Computed values

PbGa$_2$O$_4$ [No. 9], (001) in-plane biaxial strain of -1.5%
functional: PBE
unit-cell parameter a: 5.262 angstrom
unit cell dimension b: 9.387 angstrom
unit cell dimension c: 8.813 angstrom
volumetric mass density: 6.266 g cm⁻³
⟨d$_{NN}$⟩: 1.921 angstrom
d$_{min}$(Pb–first shell): 2.310 angstrom

Ti$_4$Co$_7$Ge$_3$Si$_3$ [No. 160], at 8 gigapascals
functional: r2SCAN
unit-cell parameter a: 10.49 angstrom
unit cell dimension c: 6.437 angstrom
volumetric mass density: 7.360 g cm⁻³
⟨d$_{NN}$⟩: 2.355 angstrom
d$_{min}$(Co–first shell): 2.260 angstrom
longest Co bond length in the first coordination shell: 2.660 angstrom